Simulation summary

crystal, symmetry, case, method, electron affinity [eV]
CdK2S4Sn (100), "C2, No. 5", 14.2 Å thin film, DFT-r2SCAN, 3.68